Computed values

Mg2Zn2S3Se (space group P3m1)
functional: MACE-MPA-0 (machine-learned potential)
elastic constant C44: 20.51 GPa
Poisson's ratio from the Hill-averaged bulk and shear moduli: 0.321
polycrystalline longitudinal elastic wave velocity vl: 5.287 km s⁻¹
transverse elastic wave velocity in the polycrystal: 2.717 km s⁻¹
Debye temperature from elastic constants: 320.3 K

AlGa2N3 (space group No. 71), -1% strain applied along the [001] axis
functional: DFT (PBEsol)
harmonic average of the effective mass of holes over crystal directions: 0.575 m0
ΔE vs. the undeformed cell: 1.405 meV per atom
axial stress under uniaxial loading (tensile positive): -4.489 GPa

B2InP3 (space group No. 146), +2% isotropic strain within the (11-20) plane
functional: HSE06@PBE
theoretical minimum direct band gap: 1.079 eV

Cd2MgO3 (space group No. 164), +2% isotropic strain within the (0001) plane
functional: revPBE
theoretical minimum direct band gap: 0.610 eV